Calculated properties

When Fe on Ti's site in TiSi2 (space group Fddd) is calculated with r²SCAN (remark: not checked against measurements), the solution energy (against bulk Fe and bulk Ti) is 2.03 eV. We ran RPBE on r2SCAN geometries on Pd at the Ti position ($\mathrm{Pd_{Ti}}$) in Al$_3$Ti (space group #139) (remark: not checked against measurements) and found that its solution energy (against bulk Pd and bulk Ti) is 0.28 eV. We ran r2SCAN+rVV10 on r2SCAN geometries on an interstitial Cu in fluorinated silica glass (SiOF) containing 7% F (q = -1, midgap Fermi level, mean over the most stable site in each supercell) (remark: not checked against measurements; the glass is a bond-switching model) and found that its solution energy (against bulk Cu) is 4.70 eV and its solution energy (against a free Cu atom) is 0.57 eV. When Pt at the Ti position ($\mathrm{Pt_{Ti}}$) in TiN (space group #225) is calculated with PBEsol on r2SCAN geometries (remark: not checked against measurements), the solution energy (against bulk Pt and bulk Ti) is 7.60 eV. When interstitial F in Ta (space group Im-3m) (most stable site, F next to 6 Ta, F taken from F2 gas) is calculated with r2SCAN+rVV10 on rescaled r2SCAN geometries (remark: not checked against measurements), the solution energy (without zero-point energy) is -1.94 eV and the solution energy (with zero-point energy from r2SCAN) is -1.92 eV. When C at an interstitial site ($\mathrm{C_{i}}$) in Mo (space group #229) (energetically favored site, carbon surrounded by 6 Mo, supplied by CH$_4$ decomposition giving off H$_2$) is calculated with RPBE on rescaled r2SCAN geometries (remark: the same calculation in r2SCAN missed its lab check on heats of solution), the solution energy (without zero-point energy) is 2.70 eV and the solution energy (with zero-point energy from r2SCAN) is 2.17 eV. We ran PBE0-D3(BJ) on r2SCAN+rVV10 geometries on one H2O molecule in SiO$_2$ glass with six Si atoms per OH group (represented by Si$_{36}$O$_{75}$H$_6$) (at the minimum-energy site of one simulation cell, centre 2.41 Å from the closest atom of the guest-free glass, closest contact O···H = 1.65 Å) (remark: not checked against measurements; the glass is a bond-switching model) and found that its solution energy (from the free gas, negative if bound) is -0.76 eV. We ran r²SCAN on Mo_i in amorphous Ti$_{47}$N$_{33}$O$_{20}$ (starting positions at the largest voids, after relaxation, mean over sites) (remark: not checked against measurements; a learned potential made the glass; the glass settled further at some sites) and found that its solution energy (against bulk Mo) is 1.43 eV.